Calculated properties

At the rev-vdW-DF2 level, solid Ga2I6 (molecular crystal, space group P21/c, 2 formula units per primitive cell) shows a mean Ga-I bond length of 2.613 Å and a shortest intermolecular I-I contact of 4.05 Å.